Computed values

Compound	Symmetry	Case	Method	Remark	Result
low quartz (SiO<sub>2</sub>)	-	C<sub>O</sub>–Hf<sub>Si</sub> pair	HSE06	C_O–Hf_Si(+1) may not be converged; the host may rearrange around C_O–Hf_Si(+1)	E(+/0) - E<sub>VBM</sub> 3.10 eV; E<sub>CBM</sub> - E(+/0) 4.68 eV
tetragonal ThNBr	P4/nmm	N<sub>Br</sub>	r2SCAN+rVV10 with HSE06 band edges	further charges may be stable	E(+/0) - E<sub>VBM</sub> 1.36 eV; E<sub>CBM</sub> - E(+/0) 2.27 eV; E(0/2−) - E<sub>VBM</sub> 2.35 eV; E<sub>CBM</sub> - E(0/2−) 1.28 eV
tetragonal ordered In<sub>0.5</sub>Al<sub>0.5</sub>P	P-4m2	P<sub>i</sub>	r2SCAN with HSE06 band edges	-	E(+/0) - E<sub>VBM</sub> 1.04 eV; E<sub>CBM</sub> - E(+/0) 1.23 eV; E(0/−) - E<sub>VBM</sub> 1.36 eV; E<sub>CBM</sub> - E(0/−) 0.91 eV
ε-MoO<sub>3</sub>	-	H<sub>i</sub>	r2SCAN+rVV10 with HSE06 band edges	further charges may be stable	E(+/0) - E<sub>VBM</sub> 2.29 eV; E<sub>CBM</sub> - E(+/0) 0.99 eV